Simulation summary

InGaN2 (P3m1) by r²SCAN -> electron effective mass 0.10 m₀
NiCr2Se2S2 (#12) by r²SCAN -> electron effective mass 2.16 m₀
CsScCdPo3 (#63) by r2SCAN+rVV10 -> electron effective mass 0.86 m₀
ScGaO3 (#185) by r²SCAN -> electron effective mass 0.46 m₀
MgGa2GeN4 (I-42m) by r²SCAN -> electron effective mass 0.22 m₀
WMoSe2S2 (P-6m2) by r2SCAN+D4 -> electron effective mass 0.44 m₀
Cd2P3I (#15) by r²SCAN -> electron effective mass 0.31 m₀
Tl2Ca2O3 (#166) by r²SCAN -> electron effective mass 0.68 m₀
Sr5Mg6Hg4P10 (C2/m) by r²SCAN -> electron effective mass 0.44 m₀
FeGa4As4Se (Cm) by r2SCAN+rVV10 -> electron effective mass 2.17 m₀
cubic double perovskite Pb2MgWO6 by r²SCAN -> electron effective mass 1.23 m₀
Tl2TiO3 (#63) by r²SCAN -> electron effective mass 0.54 m₀
double perovskite Cs2NaSbCl6 (Fm-3m) by r²SCAN -> electron effective mass 0.64 m₀
ordered Ba0.5Sr0.5O (#194) by r²SCAN -> electron effective mass 0.69 m₀
PbPo(BO3)2 (#148) by r²SCAN -> electron effective mass 0.90 m₀
TeSe2 (#5) by r²SCAN -> electron effective mass 0.23 m₀